Q: What does DFT (PBE) give for the (100) surface of Zn3Ge [I4/mmm] (8.1 Å film)?
A: The specific surface energy is 0.53 J/m^2.

Q: What does DFT (PBE) give for a neutral missing Si atom (VSi) (6-fold site) in GeSi₂N₄ [No. 74] (supercell of 28 atoms) (remark: doubtful)?
A: The net spin magnetization integrated over the cell is 0.262 μB and the max. atomic spin moment ms is 0.105 μB.

Q: What does DFT (PBEsol) give for zinc-blende HfC(110) (10.6-Å-thick slab)?
A: The specific surface energy is 2.14 J/m^2.
Experiment gives HfC (phase not stated) a mean surface energy of 1.825 J/m² (1773 K, multiphase equilibrium).

Q: What does revPBE give for α-Zr(0001) (10.3-Å-thick slab)?
A: The specific surface energy is 1.52 J/m^2.
Measurements on Zr (α (hcp), P63/mmc) find a mean surface energy of 1.9 J/m².